C1 Ge1 Si4 Sn2 [Pm] by vdW-DF3-opt1 → DOS within ~0.2 eV of EF 0.112 states/eV per atom
Nb3 Ni1 O8 [Cm], in the V3NiO8 lattice by DFT-HSE06 (remark: doubtful: a control may not isolate what it is meant to, or may not be quite as described) → largest single-site spin moment (m_max) 1.547 Bohr magnetons
In1 Mn1 Zr2 [P4/mmm], under 7.5 GPa by DFT-PBEsol → magnetic moment per atom 0.69 μ_B/atom
Fe1 In1 Nb1 Ru1 [F-43m] by HSE12s → polycrystalline Poisson's ratio ν (Hill average) 0.254, longitudinal acoustic velocity (polycrystalline average) 6.178 km s⁻¹, polycrystalline shear wave velocity 3.550 km s⁻¹, ΘD (elastic) 475.3 K
Y5O7 [C2/m], +1.5% uniaxial strain along [010] by DFT-r2SCAN → atomic volume 13.8 Å³/atom
Ca2 Hf1 O4 [I4/mmm] by DFT-PBEsol → calculated minimum direct band gap 3.759 eV
Fe1 Ni3 Rh3 [I4mm] by PET-OMat-S (machine-learned potential) → K0 197 GPa
CsGeO6Br [P312] by DFT-HSE06 → effective mass of electrons 0.70 m_e
TiMnFe2Ir2Al2 [P-4m2], P-4m2 order with 67% unlike pairs by PET-OMat-S (machine-learned potential) → atomic volume 13.1 Å³/atom
Pt2 Se8 Sn1 Zr1 [P1] by r2SCAN+rVV10 → calculated VBM–CBM gap 0.68 eV
C1 Cl1 N1 [I4mm], under 2 GPa by HSE06+D3 → calculated minimum direct band gap 6.481 eV, median ħω of optical transitions 10.86 eV
La1 O1 Te1 [Cmce] by MACE-MPA-0 (machine-learned potential) → formation energy from the elements -2.50 eV/atom
In4 N1 P2 Sb1 [Pmm2] by DFT-r2SCAN → calculated density 5.529 g/cm3, avg. NN distance rNN 2.407 Å, a-axis lattice constant 4.110 Å, unit cell dimension b 8.376 Å, lattice parameter c 5.731 Å, average nearest-neighbor distance at the 4-coordinate N site 2.256 Å
C1 Hf4 N3 [C2/c], shear strain of +1.5% between the [010] and [100] directions by DFT-r2SCAN → DOS within ~0.4 eV of EF 0.255 states/eV per atom, elastic strain energy 1.481 meV atom⁻¹, tangential stress 2.710 GPa
Al4 As1 B2 N4 P1 [Cm], in the Ga4B2N4AsP lattice by DFT-PBEsol → hole effective mass (harmonic mean over directions) 0.408 m_e
Au2 Ta1 [P6/mmm] by DFT-r2SCAN → ΘD (elastic) 241.8 K